Calculated properties

* wurtzite aluminium nitride, Vac$_\text{Al}$–S$_\text{N}$ pair, charge 0, spin 1, about Cs symmetry, nucleus: Al with 4 N at 1.87 to 1.89 Å, 1.88 Å from the atom with the most spin, mean of 2 alike: r2SCAN on HSE06 geometries quadrupole coupling eQVzz/h of ²⁷Al 3.11 MHz, net spin on the atom (in its Voronoi cell) -0.001 electrons